r2SCAN gives an O atom (bonded to 2 Ga and 1 Zn; 3.59 Å from the defect) at interstitial H (charge -1; as a hydroxyl; nearest metals Zn at 2.4 Å, Ga at 2.5 Å, Ga at 2.6 Å, Zn at 2.7 Å and Ga at 3.0 Å) in amorphous Ga-Zn mixed oxide with a molar Ga-to-Zn ratio of 1:1 (remark: not checked against measurements; a learned potential made the glass; metals trap two of the electrons; includes a lasting rearrangement of the glass; without the cell's charged background, about 0.2 eV higher per unit of positive charge; with the core hole its sign may differ) an initial-state O 1s binding-energy shift (relative to its element's mean in the defect-free film) of -0.15 eV and an initial-state O 1s binding-energy shift (relative to the same atom without the defect) of 0.15 eV.
r2SCAN gives an O atom (bonded to 2 In and 1 Ga; 3.06 Å from the defect) at an O vacancy (charge 0; the missing O was bonded to 3 Ga; nearest metals Ga at 1.6 Å, Ga at 1.7 Å, Ga at 2.3 Å, Ga at 2.9 Å and Ga at 3.1 Å) in amorphous In-Ga mixed oxide with a molar In-to-Ga ratio of 1:2 (remark: not checked against measurements; a learned potential made the glass; with the core hole its sign may differ) an initial-state O 1s binding-energy shift (relative to its element's mean in the defect-free film) of -0.15 eV and an initial-state O 1s binding-energy shift (relative to the same atom without the defect) of -0.14 eV.
r2SCAN gives an O atom (bonded to 1 Ga and 3 Zn; 3.31 Å from the defect) at an O vacancy holding one H (charge -1; as H on metal; the missing O was bonded to 1 Ga and 3 Zn; nearest metals Zn at 1.3 Å, Ga at 1.7 Å, Zn at 2.0 Å, Zn at 2.1 Å and Zn at 3.2 Å) in amorphous Ga-Zn mixed oxide with a molar Ga-to-Zn ratio of 1:2 (remark: not checked against measurements; a learned potential made the glass; it may ionize in a larger cell; metals trap two of the electrons, and in HSE06 such forms are almost never as stable as charge +1; without the cell's charged background, about 0.2 eV higher per unit of positive charge; with the core hole its sign may differ) an initial-state O 1s binding-energy shift (relative to its element's mean in the defect-free film) of -0.15 eV and an initial-state O 1s binding-energy shift (relative to the same atom without the defect) of 0.11 eV.
r2SCAN gives an O atom (bonded to 3 Ga; 3.33 Å from the defect) at an O vacancy (charge +2; the missing O was bonded to 4 Ga; nearest metals Ga at 2.1 Å, Ga at 2.1 Å, Ga at 2.3 Å, Ga at 2.4 Å and Ga at 3.1 Å) in Ga2O3 in the amorphous phase (remark: not checked against measurements; a learned potential made the glass; without the cell's charged background, about 0.2 eV higher per unit of positive charge; with the core hole its sign may differ) an initial-state O 1s binding-energy shift (relative to its element's mean in the defect-free film) of 0.34 eV and an initial-state O 1s binding-energy shift (relative to the same atom without the defect) of 0.31 eV.
r2SCAN predicts that an O atom (bonded to 3 Ga; 3.31 Å from the defect) at an O vacancy holding one H (charge -1; as H on metal; the missing O was bonded to 1 In, 1 Ga and 1 Zn; nearest metals Ga at 1.5 Å, In at 1.8 Å, Zn at 2.3 Å, In at 3.4 Å and Ga at 3.6 Å) in amorphous In-Ga-Zn oxide (In:Ga:Zn = 1:4:1) (remark: not checked against measurements; a learned potential made the glass; metals trap two of the electrons, and in HSE06 such forms are almost never as stable as charge +1; without the cell's charged background, about 0.2 eV higher per unit of positive charge; with the core hole its sign may differ) has an initial-state O 1s binding-energy shift (relative to its element's mean in the defect-free film) of 0.06 eV and an initial-state O 1s binding-energy shift (relative to the same atom without the defect) of -0.01 eV.
r2SCAN gives an O atom (bonded to 4 In; 3.65 Å from the defect) at an O vacancy (charge 0; the missing O was bonded to 3 In; nearest metals In at 1.9 Å, In at 2.0 Å, In at 2.3 Å, In at 2.5 Å and In at 3.4 Å) in In2O3 in the amorphous phase (remark: not checked against measurements; a learned potential made the glass; it may ionize in a larger cell; includes a lasting rearrangement of the glass; with the core hole its sign may differ) an initial-state O 1s binding-energy shift (relative to its element's mean in the defect-free film) of 0.44 eV and an initial-state O 1s binding-energy shift (relative to the same atom without the defect) of 0.20 eV.
r2SCAN gives an O atom (bonded to 2 In, 1 Ga and 1 Zn; 2.83 Å from the defect) at interstitial H (charge +1; as a hydroxyl; nearest metals Ga at 2.5 Å, In at 2.5 Å, Ga at 2.8 Å, Zn at 2.9 Å and In at 2.9 Å) in amorphous multicomponent oxide with In, Ga and Zn cations in a mole ratio of 2:1:3 (remark: not checked against measurements; a learned potential made the glass; without the cell's charged background, about 0.2 eV higher per unit of positive charge; with the core hole its sign may differ) an initial-state O 1s binding-energy shift (relative to its element's mean in the defect-free film) of 0.41 eV and an initial-state O 1s binding-energy shift (relative to the same atom without the defect) of 0.05 eV.
r2SCAN gives an O atom (bonded to 2 In and 1 Ga; 2.96 Å from the defect) (the higher in shift of 2 such) at interstitial H (charge -1; as H on metal; nearest metals In at 1.8 Å, In at 2.0 Å, Ga at 3.1 Å, Ga at 3.5 Å and Ga at 3.7 Å) in amorphous In-Ga mixed oxide with a molar In-to-Ga ratio of 1:1 (remark: not checked against measurements; a learned potential made the glass; usually not the lowest form at this charge; without the cell's charged background, about 0.2 eV higher per unit of positive charge; with the core hole its sign may differ) an initial-state O 1s binding-energy shift (relative to its element's mean in the defect-free film) of -0.10 eV and an initial-state O 1s binding-energy shift (relative to the same atom without the defect) of -0.15 eV.
r2SCAN gives an O atom (bonded to 3 Ga; 3.91 Å from the defect) at an O vacancy holding one H (charge -1; as H on metal; the missing O was bonded to 1 In, 2 Ga and 1 Zn; nearest metals In at 1.6 Å, Ga at 2.0 Å, Ga at 2.1 Å, Zn at 2.7 Å and Ga at 3.5 Å) in amorphous multicomponent oxide with In, Ga and Zn cations in a mole ratio of 2:3:1 (remark: not checked against measurements; a learned potential made the glass; it may ionize in a larger cell; metals trap two of the electrons, and in HSE06 such forms are almost never as stable as charge +1; without the cell's charged background, about 0.2 eV higher per unit of positive charge; with the core hole its sign may differ) an initial-state O 1s binding-energy shift (relative to its element's mean in the defect-free film) of 0.50 eV and an initial-state O 1s binding-energy shift (relative to the same atom without the defect) of 0.04 eV.
r2SCAN predicts that an O atom (bonded to 2 Ga and 1 Zn; 2.66 Å from the defect) at an O vacancy holding one H (charge -1; as H on metal; the missing O was bonded to 2 Ga and 1 Zn; nearest metals Ga at 1.6 Å, Ga at 1.6 Å, Zn at 2.3 Å, Ga at 2.9 Å and Ga at 3.1 Å) in amorphous Ga-Zn oxide (Ga:Zn = 5:1) (remark: not checked against measurements; a learned potential made the glass; metals trap two of the electrons; without the cell's charged background, about 0.2 eV higher per unit of positive charge; with the core hole its sign may differ) has an initial-state O 1s binding-energy shift (relative to its element's mean in the defect-free film) of 0.05 eV and an initial-state O 1s binding-energy shift (relative to the same atom without the defect) of -0.05 eV.
r2SCAN predicts that an O atom (bonded to 1 In and 3 Zn; 3.64 Å from the defect) at an O vacancy (charge +2; the missing O was bonded to 1 In and 3 Zn; nearest metals Zn at 2.2 Å, Zn at 2.4 Å, Zn at 2.4 Å, In at 2.6 Å and Zn at 3.1 Å) in amorphous In-Zn mixed oxide with a molar In-to-Zn ratio of 1:3 (remark: not checked against measurements; a learned potential made the glass; without the cell's charged background, about 0.2 eV higher per unit of positive charge; with the core hole its sign may differ) has an initial-state O 1s binding-energy shift (relative to its element's mean in the defect-free film) of -0.18 eV and an initial-state O 1s binding-energy shift (relative to the same atom without the defect) of -0.15 eV.
r2SCAN predicts that an O atom (bonded to 4 In; 3.78 Å from the defect) (the higher in shift of 2 such) at interstitial H (charge -1; as a hydroxyl; nearest metals In at 2.4 Å, In at 2.7 Å, In at 2.7 Å, In at 2.8 Å and Zn at 2.8 Å) in amorphous In-Zn mixed oxide with a molar In-to-Zn ratio of 2:1 (remark: not checked against measurements; a learned potential made the glass; the structure isn't a minimum in HSE06; it may ionize in a larger cell; metals trap two of the electrons, and in HSE06 such forms are almost never as stable as charge +1; without the cell's charged background, about 0.2 eV higher per unit of positive charge; with the core hole its sign may differ) has an initial-state O 1s binding-energy shift (relative to its element's mean in the defect-free film) of 0.15 eV and an initial-state O 1s binding-energy shift (relative to the same atom without the defect) of -0.11 eV.
r2SCAN predicts that an O atom (bonded to 4 Zn; 3.71 Å from the defect) at interstitial H (charge +1; as a hydroxyl; nearest metals Zn at 2.5 Å, Zn at 2.6 Å, Zn at 2.6 Å, Zn at 2.7 Å and Zn at 2.7 Å) in amorphous Ga-Zn oxide (Ga:Zn = 1:5) (remark: not checked against measurements; a learned potential made the glass; includes a lasting rearrangement of the glass; without the cell's charged background, about 0.2 eV higher per unit of positive charge; with the core hole its sign may differ) has an initial-state O 1s binding-energy shift (relative to its element's mean in the defect-free film) of -0.06 eV and an initial-state O 1s binding-energy shift (relative to the same atom without the defect) of 0.21 eV.
r2SCAN gives an O atom (of a hydroxyl; neighbours Zn at 2.04 Å (which has 4 O), In at 2.16 Å (6 O), Zn at 2.20 Å (5 O); H at 0.974 Å; 0.97 Å from the defect) at interstitial H (charge +1; as a hydroxyl; nearest metals Zn at 2.4 Å, Zn at 2.5 Å, Zn at 2.5 Å, In at 2.6 Å and Zn at 2.6 Å) in amorphous In-Zn oxide (In:Zn = 1:2) (remark: not checked against measurements; a learned potential made the glass; without the cell's charged background, about 0.2 eV higher per unit of positive charge; with the core hole its sign may differ) an initial-state O 1s binding-energy shift (relative to its element's mean in the defect-free film) of 1.36 eV and an initial-state O 1s binding-energy shift (relative to the same atom without the defect) of 1.67 eV.
r2SCAN gives an O atom (bonded to 1 Ga and 2 Zn; 3.36 Å from the defect) at an O vacancy holding one H (charge -1; as H on metal; the missing O was bonded to 1 Ga and 3 Zn; nearest metals Zn at 1.9 Å, Zn at 2.0 Å, Ga at 2.1 Å, Zn at 2.7 Å and Ga at 2.8 Å) in amorphous multicomponent oxide with In, Ga and Zn cations in a mole ratio of 1:3:6 (remark: not checked against measurements; a learned potential made the glass; metals trap two of the electrons, and in HSE06 such forms are almost never as stable as charge +1; without the cell's charged background, about 0.2 eV higher per unit of positive charge; with the core hole its sign may differ) an initial-state O 1s binding-energy shift (relative to its element's mean in the defect-free film) of -0.05 eV and an initial-state O 1s binding-energy shift (relative to the same atom without the defect) of -0.07 eV.
r2SCAN predicts that an O atom (bonded to 3 In and 1 Ga; 3.81 Å from the defect) at interstitial H (charge -1; as a hydroxyl; nearest metals In at 2.5 Å, Ga at 2.7 Å, In at 2.8 Å, In at 2.8 Å and Ga at 2.9 Å) in amorphous In-Ga mixed oxide with a molar In-to-Ga ratio of 2:1 (remark: not checked against measurements; a learned potential made the glass; it may ionize in a larger cell; metals trap two of the electrons, and in HSE06 such forms are almost never as stable as charge +1; includes a lasting rearrangement of the glass; without the cell's charged background, about 0.2 eV higher per unit of positive charge; with the core hole its sign may differ) has an initial-state O 1s binding-energy shift (relative to its element's mean in the defect-free film) of 0.29 eV and an initial-state O 1s binding-energy shift (relative to the same atom without the defect) of 0.10 eV.
r2SCAN predicts that an O atom (bonded to 3 In and 1 Zn; 3.06 Å from the defect) at an O vacancy (charge 0; the missing O was bonded to 2 In and 2 Zn; nearest metals Zn at 1.8 Å, In at 1.9 Å, Zn at 2.1 Å, In at 2.4 Å and Ga at 3.4 Å) in amorphous In-Ga-Zn oxide (In:Ga:Zn = 4:2:3) (remark: not checked against measurements; a learned potential made the glass; with the core hole its sign may differ) has an initial-state O 1s binding-energy shift (relative to its element's mean in the defect-free film) of -0.18 eV and an initial-state O 1s binding-energy shift (relative to the same atom without the defect) of 0.36 eV.
r2SCAN predicts that an O atom (bonded to 2 Ga and 1 Zn; to 2 Ga and 2 Zn without the defect; 2.88 Å from the defect) at an O vacancy holding one H (charge -1; as H on metal; the missing O was bonded to 2 Ga and 1 Zn; nearest metals Ga at 1.4 Å, Zn at 1.8 Å, Ga at 2.2 Å, Ga at 3.1 Å and Ga at 3.2 Å) in amorphous Ga-Zn oxide (Ga:Zn = 2:1) (remark: not checked against measurements; a learned potential made the glass; metals trap two of the electrons; without the cell's charged background, about 0.2 eV higher per unit of positive charge; with the core hole its sign may differ) has an initial-state O 1s binding-energy shift (relative to its element's mean in the defect-free film) of -0.47 eV and an initial-state O 1s binding-energy shift (relative to the same atom without the defect) of -0.04 eV.
r2SCAN gives an O atom (neighbours Ga at 2.02 Å (which has 4 O), In at 2.17 Å (6 O), In at 2.23 Å (6 O), In at 2.23 Å (5 O); 2.44 Å from the defect) at an O vacancy holding one H (charge +1; as H on metal; the missing O was bonded to 2 In and 1 Ga; nearest metals Ga at 1.8 Å, In at 2.2 Å, In at 2.3 Å, In at 3.6 Å and Ga at 3.7 Å) in amorphous multicomponent oxide with In, Ga and Zn cations in a mole ratio of 3:2:1 (remark: not checked against measurements; a learned potential made the glass; without the cell's charged background, about 0.2 eV higher per unit of positive charge; with the core hole its sign may differ) an initial-state O 1s binding-energy shift (relative to its element's mean in the defect-free film) of -0.21 eV and an initial-state O 1s binding-energy shift (relative to the same atom without the defect) of 0.42 eV.
r2SCAN gives an O atom (bonded to 2 In and 1 Zn; to 2 In and 2 Ga without the defect; 3.24 Å from the defect) at an O vacancy holding one H (charge -1; as H on metal; the missing O was bonded to 1 In and 2 Ga; nearest metals Ga at 1.7 Å, Ga at 1.8 Å, In at 2.4 Å, Zn at 2.8 Å and Zn at 3.2 Å) in InGaZnO4 in the amorphous phase (remark: not checked against measurements; a learned potential made the glass; metals trap two of the electrons, and in HSE06 such forms are almost never as stable as charge +1; without the cell's charged background, about 0.2 eV higher per unit of positive charge; with the core hole its sign may differ) an initial-state O 1s binding-energy shift (relative to its element's mean in the defect-free film) of -0.40 eV and an initial-state O 1s binding-energy shift (relative to the same atom without the defect) of -0.38 eV.
r2SCAN predicts that an O atom (bonded to 3 In; 2.73 Å from the defect) at an O vacancy (charge 0; the missing O was bonded to 4 In; nearest metals In at 1.8 Å, In at 2.0 Å, In at 2.4 Å, In at 2.7 Å and In at 3.6 Å) in amorphous In-Ga-Zn oxide (In:Ga:Zn = 4:1:1) (remark: not checked against measurements; a learned potential made the glass; it may ionize in a larger cell; with the core hole its sign may differ) has an initial-state O 1s binding-energy shift (relative to its element's mean in the defect-free film) of -0.25 eV and an initial-state O 1s binding-energy shift (relative to the same atom without the defect) of -0.04 eV.
r2SCAN gives an O atom (bonded to 2 In and 1 Ga; 3.25 Å from the defect) at an O vacancy with one H 3.5 Å away (charge -1; as H on metal; the missing O was bonded to 1 In, 1 Ga and 1 Zn; the metals nearest to the vacant site are Zn at 1.7 Å, In at 1.9 Å, In at 2.4 Å, Zn at 3.3 Å and In at 3.4 Å) in amorphous multicomponent oxide with In, Ga and Zn cations in a mole ratio of 2:1:2 (remark: not checked against measurements; a learned potential made the glass; it may ionize in a larger cell; metals trap two of the electrons, and in HSE06 such forms are almost never as stable as charge +1; without the cell's charged background, about 0.2 eV higher per unit of positive charge; with the core hole its sign may differ) an initial-state O 1s binding-energy shift (relative to its element's mean in the defect-free film) of -0.42 eV and an initial-state O 1s binding-energy shift (relative to the same atom without the defect) of -0.02 eV.
r2SCAN gives an O atom (bonded to 1 In and 2 Ga; 3.36 Å from the defect) at an O vacancy with one H 3.8 Å away (charge -1; as H on metal; the missing O was bonded to 3 Ga; the metals nearest to the vacant site are Ga at 1.4 Å, In at 2.1 Å, Zn at 2.4 Å, Ga at 3.3 Å and Ga at 3.4 Å) in amorphous multicomponent oxide with In, Ga and Zn cations in a mole ratio of 1:3:2 (remark: not checked against measurements; a learned potential made the glass; metals trap two of the electrons, and in HSE06 such forms are almost never as stable as charge +1; without the cell's charged background, about 0.2 eV higher per unit of positive charge; with the core hole its sign may differ) an initial-state O 1s binding-energy shift (relative to its element's mean in the defect-free film) of 0.14 eV and an initial-state O 1s binding-energy shift (relative to the same atom without the defect) of -0.14 eV.
r2SCAN predicts that an O atom (bonded to 1 In, 1 Ga and 1 Zn; 3.33 Å from the defect) at interstitial H (charge +1; as a hydroxyl; nearest metals Zn at 2.4 Å, Ga at 2.4 Å, Zn at 2.6 Å, In at 2.7 Å and Ga at 2.8 Å) in amorphous multicomponent oxide with In, Ga and Zn cations in a mole ratio of 1:1:4 (remark: not checked against measurements; a learned potential made the glass; includes a lasting rearrangement of the glass; without the cell's charged background, about 0.2 eV higher per unit of positive charge; with the core hole its sign may differ) has an initial-state O 1s binding-energy shift (relative to its element's mean in the defect-free film) of -0.17 eV and an initial-state O 1s binding-energy shift (relative to the same atom without the defect) of -0.04 eV.